r2SCAN+rVV10 predicts that the reaction Si2H6(g) → Si2H5* + H* (dissociative adsorption) at neighbouring atoms of two dimers in one row (bare Si and bare Si) on otherwise H-saturated Si(001)(2×1) (2.36 nm² cell) has a zero-point correction to the adsorption energy before reaction of 0.02 eV and a zero-point correction to the reaction energy (from the separated reactants to the product) of 0.05 eV.
r2SCAN+rVV10 gives the reaction H(g) + SiH2Cl* → SiH2* + HCl(g) (abstraction by a radical) at a surface C atom at a step's edge on otherwise H-covered 4H-SiC(0001) with bilayer steps (a neighbouring C bears H, 2.62 nm² cell) a zero-point correction to the adsorption energy before reaction of 0.02 eV.
r2SCAN+rVV10 gives the reaction B2H6(g) → BH3* + BH3(g) (dissociative adsorption) at the two atoms of one dimer (bare Ge and bare Ge) on otherwise H-saturated Si(001)(2×1) (2.36 nm² cell) a zero-point correction to the adsorption energy before reaction of 0.02 eV and a zero-point correction to the reaction energy (from the separated reactants to the separated products) of -0.20 eV.
r2SCAN+rVV10 predicts that the reaction O-SiH2(NEt2)* + H → O-SiH(NEt2)* + H2 (hydrogen abstraction by a radical; following O-H* + SiH2(NEt2)2 → O-SiH2(NEt2)* + HNEt2; the grafted Si is bonded to one O of the surface) on alpha-cristobalite SiO$_{2}$ (101) surface, single silanol coverage 4.9 /nm² (1.63 nm² cell) has a zero-point correction to the adsorption energy before reaction of 0.03 eV and a zero-point correction to the reaction energy (from the separated reactants to the separated products) of 0.02 eV.
r2SCAN+rVV10 gives the etch step CF4(g) → CF3 (on 1 Ir and 1 O) + F (on 1 Ir) (CF4 breaking its C-F bond) on clean IrO$_{2}$(110) slab (1.20 nm² cell) a zero-point correction to the adsorption energy before reaction of 0.03 eV and a zero-point correction to the reaction energy (from the separated reactants to the product) of 0.03 eV.
r2SCAN+rVV10 gives the reaction MoO2Cl2 → MoO2Cl* + Cl* (dissociative adsorption) on Cu(111) clean surface (0.88 nm² cell) a zero-point correction to the adsorption energy before reaction of -0.01 eV and a zero-point correction to the reaction energy (from the separated reactants to the product) of -0.01 eV.
r2SCAN+rVV10 gives the ligand transfer O* + SF4 → O-SF3* + F*, which hands F to a top Zr atom (originally bonded to 6 O) on bare monoclinic ZrO2(-111) (1.33 nm² cell) a zero-point correction to the adsorption energy before reaction of 0.02 eV and a zero-point correction to the reaction energy (from the separated reactants to the product) of 0.02 eV.
r2SCAN+rVV10 gives the etch step (*N)2(*NH)Si(OH) + HCl(g) → (*N)2SiCl(OH)···*NH2 (HCl adding across the Si-N back bond (to *NH)) on β-Si$_{3}$N$_{4}$(0001) with 6.0 × 10¹⁴ NH$_{2}$/cm² and 6.0 × 10¹⁴ NH/cm² (1.50 nm² cell) a zero-point correction to the adsorption energy before reaction of 0.03 eV.
r2SCAN+rVV10 gives the reaction SiH4(g) + H* → SiH3* + H2(g) (exchange with a surface group; the molecule's Si atom gives one of its own H atoms to the leaving group, and takes the surface's) at a surface In atom on hydrogen-covered InN(0001) (H on three top atoms in four, 1.30 nm² cell) a zero-point correction to the adsorption energy before reaction of 0.02 eV and a zero-point correction to the reaction energy (from the separated reactants to the separated products) of -0.07 eV.
r2SCAN+rVV10 gives the reaction O-H* + MoO2Cl2 → O-MoO2Cl* + HCl (first ligand exchange) on amorphous HfO$_{2}$ surface with an OH density of 6.7 nm⁻² (1.19 nm² cell) (remark: one patch of a glass that a learned potential made) a zero-point correction to the adsorption energy before reaction of 0.05 eV.
r2SCAN+rVV10 predicts that the reaction Ga(CH3)3(g) → Ga(CH3)2* + CH3* (dissociative adsorption; Ga(CH3)2 goes to the P atom and CH3 to the Ga atom) at the two atoms of one dimer (bare Ga and bare P) on clean mixed-dimer GaP(001)-(2×4) surface (2.36 nm² cell) has a zero-point correction to the adsorption energy before reaction of 0.03 eV and a zero-point correction to the reaction energy (from the separated reactants to the product) of 0.05 eV.
r2SCAN+rVV10 predicts that the etch step CH3Cl(g) → CH3 (on 3 Mo) + Cl (on 3 Mo) (CH3Cl breaking its C-Cl bond) on clean Mo(110) surface (1.12 nm² cell) has a zero-point correction to the adsorption energy before reaction of 0.02 eV and a zero-point correction to the reaction energy (from the separated reactants to the product) of -0.08 eV.
r2SCAN+rVV10 predicts that the etch step HBr(g) → Br (on 1 Ga) + H (on 1 As) (HBr splitting its H-Br bond, starting over Ga and As) on clean (110) facet of GaAs (1.35 nm² cell) has a zero-point correction to the adsorption energy before reaction of 0.03 eV and a zero-point correction to the reaction energy (from the separated reactants to the product) of 0.06 eV.
r2SCAN+rVV10 gives the reaction B2H6(g) → BH3* + BH3(g) (dissociative adsorption; one BH3 stays on the Ga atom) at the two atoms of one dimer (bare Si and bare Ga) on otherwise H-saturated Si(001)(2×1) (2.36 nm² cell) a zero-point correction to the adsorption energy before reaction of 0.03 eV and a zero-point correction to the reaction energy (from the separated reactants to the separated products) of -0.19 eV.
r2SCAN+rVV10 gives the reaction Ta(NMe2)5 → Ta(NMe2)4* + NMe2* (dissociative adsorption) on Ru(0001) clean surface (1.01 nm² cell) a zero-point correction to the adsorption energy before reaction of -0.05 eV.
r2SCAN+rVV10 gives the etch step F2(g) → F (on a further Ge and a further Ge) + F (on the site's neighbour Ge), with the surface's Ge-Ge parted (the first reaction of F2 near the Ge-Ge dimer bond of (*Ge)2(*GeF)GeF) on F/Ge(100)-(2×1) with F-Ge-Ge-F dimers (1.28 nm² cell) a zero-point correction to the adsorption energy before reaction of 0.03 eV and a zero-point correction to the reaction energy (from the separated reactants to the product) of 0.03 eV.
r2SCAN+rVV10 predicts that the ligand transfer F* + Hhfac → hfac* + HF, which hands hfac to a top La atom (originally bonded to 9 F) on LaF$_{3}$(0001) (1.33 nm² cell) has a zero-point correction to the adsorption energy before reaction of 0.03 eV and a zero-point correction to the reaction energy (from the separated reactants to the separated products) of -0.08 eV.